Computed values

bare NiSi(010), in the setting Pnma, whose b is the shortest axis, O atom (in Cl3OW; bonded to W, and to Si of the surface) of reacted WOCl4 (split into Cl3OW (on Ni and Si) and Cl (on Si)), coverage 0.89 per nm² | RPBE ΔSCF on r2SCAN+rVV10 geometries (remark: not checked against measurements; the thin slab distorts; the surface is metastable, as it has a lower form; other products may be lower) | O 1s core-electron binding energy shift (ΔCEBE) relative to O bound to W in an isolated WOCl₄ molecule once the adsorbate-free substrate's work function is added: -3.41 eV
Ge, Mn substitutional, chemical potentials referenced to the elemental phases | rev-vdW-DF2 with HSE06 band edges (remark: an unsure finite-size correction; not checked against measurements) | energy of defect formation with the Fermi level at the gap centre: 1.27 eV | equilibrium charge state for a mid-gap Fermi level: -1 e
sinoite (Si₂N₂O), F substituting for O, C1 geometry, q = -1 | HSE06 at r2SCAN's lattice | F–Si bond length at the defect: 1.755 angstrom
clean W(110), reaction [C2H5O]* + MoCl5 → Cl* + [C2H5O]MoCl4 at a full inhibitor layer of ethanol (bound by EtOH → C2H5O* + ½ H2; 6.7 per nm²), supercell area of 1.48 nm² | optB88-vdW//r2SCAN+rVV10 (remark: not checked against measurements; other bonds change too) | ΔE_r for forming the adsorbed products from the non-interacting reactants: -1.81 eV
rearranged form of fluorinated monoclinic HfO2(-111), with F, after replacing 4.6 O per nm² by 2 F each, reaction O(surface) + F2(g) → 2 F(surface) + 1/2 O2(g), 1.31 nm² cell | HSE06//r2SCAN+rVV10 (remark: not checked against measurements; a rebuilt layer, which a real surface needn't reach) | mean energy change of the reaction on going from zero to this coverage: -4.41 eV
bare Ir(111), Si atom (bonded to H and 3 Cl, and to Ir of the surface) of intact adsorbed SiHCl3, coverage 0.98 per nm² | r2SCAN ΔSCF on r2SCAN+rVV10 geometries (remark: not checked against measurements; partly dissociated, with a bond stretched by over 18%; at best metastable, as a reacted form is lower) | Si 2p3/2 core-level shift relative to Si bonded to H and 3 Cl in gas-phase SiHCl₃, with the work function of the adsorbate-free surface added: -3.05 eV | initial-state part of the Si 2p3/2 shift (relative to Si bonded to H and 3 Cl in gaseous SiHCl3, after adding the adsorbate-free surface's work function): -0.12 eV | final-state (screening) part of the Si 2p3/2 shift (relative to Si bonded to H and 3 Cl in gaseous SiHCl3, after adding the adsorbate-free surface's work function): -2.93 eV
substitutional Sn at the Ta site 0.8 Å below the Si-terminated TaSi₂(101̄2) surface, tin relaxes away from the ideal site | r2SCAN+rVV10 on rescaled rev-vdW-DF2 geometries (remark: the same calculation in rev-vdW-DF2 missed its lab check on pure metals) | formation energy of substitutional Sn on the Ta site (relative to bulk solid α-Sn and Ta): 1.80 eV
cubic BN, Mo substituting for B, charge state +1, 2 unpaired electrons, free-carrier scattering neglected, defect concentration 1 × 10²⁰ cm⁻³ | r2SCAN + T-matrix and Boltzmann transport (remark: this method missed its lab check on dopants that give free carriers; leaves out scattering by the defect's spin or reorientation) | lattice thermal conductivity at room temperature with defect scattering from the mass difference only: 339 W/m-K